Computed values

## amorphous InGaZnO₄ quenched at 3 K/ps, O atom (neighbours Ga at 1.85 Å (which has 5 O), Zn at 2.08 Å (4 O), In at 2.16 Å (6 O), In at 2.19 Å (6 O)), quenched, defect-free, sample ID 4, 1 eV broadening applied, energy calibrant: measured ZnO peak
r2SCAN with a full core hole results
remark: such values missed their lab check; a learned potential made the glass
onset of the O K-edge absorption (where the cross-section reaches 0.25 Mb): 532.63 eV
centroid of the O K-edge absorption (over 528 to 548 eV): 538.62 eV
peak energy of the O K-edge absorption (1st of 3 peaks): 535.1 eV
peak energy of the O K-edge absorption (2nd of 3 peaks): 539.9 eV
peak energy of the O K-edge absorption (3rd of 3 peaks): 543.7 eV